Computed values

| crystal | symmetry | theory | remark | energy of formation [eV/atom] | measured |
|---|---|---|---|---|---|
| intermetallic ScZr3Sn2 | P-4m2 | revTPSS | doubtful: it includes the strain energy of another functional's geometry | -0.55 | - |
| MgGeAs2 | I-42d | LDA | doubtful: it includes the strain energy of another functional's geometry | -0.24 | - |
| V6CN2 | P-31m | MS-PBEl | - | -0.80 | - |
| Sn2MnTe4 (tin manganese telluride) | C2/m | HSE06 | doubtful: it relaxed to a cell whose proportions differ from the given one's by over 8% | -0.32 | - |
| intermetallic AuPd2Zn | I4/mmm | HSE06 | doubtful: it includes the strain energy of another functional's geometry | -0.46 | - |
| BaPt3Cu2 | P6/mmm | HSE06 | - | -0.59 | - |
| SiTeS | Ima2 | LDA | - | -0.31 | - |
| intermetallic Y2ZrIr3 | P-3m1 | PBEsol | - | -0.75 | - |
| intermetallic TaRhNiMn | I-4m2 | r2SCAN | - | -0.35 | - |
| RbVCl6 | F-43m | MS2 | doubtful: it includes the strain energy of another functional's geometry | -1.35 | - |
| ordered ZnSe0.5Te0.5 | R-3m | LAK | doubtful: it includes the strain energy of another functional's geometry | -0.29 | - |
| Ge2SSeTe2 | P3m1 | LDA | - | -0.07 | - |
| SiC | Pnnm | PET-OMat-S (machine-learned potential) | - | 0.08 | SiC (cubic, beta, F-43m): formation enthalpy -65.3 kJ/mol (298.15 K) |
| GaTi4GeN2 | P-6m2 | r²SCAN+D3(BJ)-ATM | - | -1.35 | - |
| GeCdSn2SbAs3 | Cm | r²SCAN+rVV10 | doubtful: it includes the strain energy of another functional's geometry | 0.03 | - |
| SnBePAs | I212121 | HSE06 | - | -0.27 | - |
| Cd2Pb3S2Se3 | R3m | PBEsol | - | -0.52 | - |
| RbIrS2 (rubidium iridium sulfide) | R-3m | r2SCAN | - | -0.84 | - |
| PbCd2S3 (lead cadmium sulfide) | Imm2 | r2SCAN | - | -0.68 | - |
| AgBr3 (silver bromide) | R-3m | vdW-DF-cx | doubtful: it relaxed to a cell whose proportions differ from the given one's by over 8% | -0.57 | - |
| ScAlTa2O8 (scandium aluminum tantalum oxide) | P2/m | PBEsol | - | -3.07 | - |
| La3P2S | Immm | AM05 | - | -1.80 | - |
| Nb3SeTe8 | C2/m | rVV10 | - | -0.18 | - |
| ZnMg4S2Se3 | Imm2 | r2SCAN | - | -1.40 | - |